| Compound | Symmetry | Case | Theory | Reflectance at 589 nm [%] | RI at 589 nm | Extinction coefficient κ (λ = 589 nm) | RI at 193 nm | Extinction coefficient κ (λ = 193 nm) |
|---|---|---|---|---|---|---|---|---|
| Mg3IrO6 | R-3 | -1% (0001) biaxial strain | OFR2 | 31.39 | 1.493 | 1.578 | 1.955 | 1.347 |
| LaTi2FeO6 | R3 | - | r²SCAN | 12.59 | 2.091 | 0.119 | 2.289 | 1.147 |